First-principles data

1. RbIBr (space group I4/mmm): r2SCAN+rVV10 shifted to the HSE06 gap computed onset above band gap 0.15 eV, onset of direct absorption at 10 per μm 3.01 eV, direct absorption at 589 nm 0.00 per μm, efficiency of an ideal solar cell 0.5 μm thick by direct absorption 5.0 %